Calculated properties

1. hexagonal Laves phase TaCr2: r²SCAN density of states within about 0.4 eV of the Fermi energy 0.843 states/eV per atom
2. MnCoFeNi5 [P4/mmm]: GGA-PBE V/N 11.2 Å³ per atom
3. SrCd2P2 [P-3m1], (0001)-oriented surface, 22.0 Å slab: WC CBM depth below vacuum 3.67 eV
4. Ta2CrSi6 [C222], (001)-oriented surface, 12.9 Å slab: GGA-PBEsol (remark: doubtful) mean NN distance 2.490 angstrom, extent of the slab's atomic coordinates along the surface normal 10.71 angstrom, minimum nearest-neighbour distance 2.437 angstrom
5. wurtzite indium antimonide, (11-20)-oriented surface, 6.9 Å slab: GGA-PBEsol ionization energy 4.94 eV [experiment: InSb (F-43m): ionisation energy = 4.77 eV (photothreshold)]
6. ordered Sc0.5In0.5N [Pmm2], C atom occupying a N lattice site (CN) (site 5 of 6), 16.7% C substitution: PBE0 theoretical largest gap near E_F 0.962 eV, theoretical occupied-unoccupied gap 0.000 eV
7. MgLu2S4 [I4_1/amd], Ag atom occupying a Mg lattice site (AgMg), sublattice concentration 1/4: GGA-PBE (remark: doubtful: it includes the strain energy of another functional's geometry) ΔE_sub 3.50 eV
8. CoAg [P-6m2], (11-20) surface, 8.0 Å film: GGA-PBE electron work function 3.92 eV
9. Ga5As4Bi [Cm], P atom occupying an As lattice site (PAs) (site 2 of 2), sublattice concentration 1/12: GGA-PBE (remark: doubtful: it includes the strain energy of another functional's geometry) ΔE_sub -0.02 eV
10. 2H-molybdenum disulfide, Bi atom occupying a S lattice site (BiS), (0001)-oriented, in-plane biaxial strain of +3.6%, 1 of 16 sites doped: GGA-PBE (remark: doubtful: it includes the strain energy of another functional's geometry) ΔE_sub 2.23 eV
11. ThSiO4 (thorium silicate) [I4_1/amd], neutral interstitial O (O_{i}), relative to the pure elements, supercell of 36 atoms: GGA-PBEsol formation energy E_f 1.45 eV
12. SiGe [Pmma], neutral Ge-on-Si antisite, under -1.2% of biaxial strain in the (100) plane ({110} on the underlying cubic axes), 32-atom cell: GGA-PBEsol average outward movement of the atoms coordinating the defect site 0.039 angstrom, largest displacement of a host atom 0.041 angstrom